We ran r2SCAN on HSE06 geometries on the $\mathrm{F_{O}}$-$\mathrm{N_{O}}$ associate in ordered Hf$_{0.5}$Zr$_{0.5}$O$_2$ in Pc, monoclinic (polar orthorhombic phase, Hf and Zr in alternate (001) planes, charge -1, spin 1/2, on the O site with 1 Hf and 2 Zr at a mean 2.11 Å and the O site with 2 Hf and 2 Zr at a mean 2.19 Å, about C1 symmetry, nucleus: Zr with 6 O at 2.11 to 2.41 Å and 1 F at 2.17 Å, with the most spin) (remark: not checked against measurements) and found that its quadrupole coupling eQVzz/h of ⁹¹Zr is 21.3 MHz.

We ran DD-PBE0 on HSE06 geometries on the $\mathrm{Cl_{O}}$-$\mathrm{V_{O}}$ associate in monoclinic ZrO$_2$ (charge 0, spin 1/2, on the O site with 3 Zr at a mean 2.09 Å and the O site with 3 Zr at a mean 2.09 Å, about C1 symmetry, nucleus: Zr with 6 O at 2.03 to 2.32 Å and 1 Cl at 2.47 Å, 4.59 Å from the atom with the most spin) (remark: not checked against measurements) and found that its quadrupole coupling eQVzz/h of ⁹¹Zr is -30.9 MHz.